compound & case & method & remark & reaction threshold energy from thermochemistry at 0 K [eV] \\
\hline
gas-phase ion-pair formation e⁻ + InCl3(NCMe) → InCl2(NCMe)⁺ + Cl⁻ + e⁻ & NCMe: acetonitrile & r2SCAN-D4//ωB97X-D3(BJ) & not checked against measurements & 7.08 \\